First-principles data

Task: estimate the r²SCAN+rVV10 result for LaMnInSe3 (P2_1/m).
Answer: net magnetization 0.0 μ_B/atom